AlTiN2 in P4/mmm / r2SCAN meta-GGA (remark: the crystal is unstable) / energy released on reaction with solid Cu 0.41 eV per Cu atom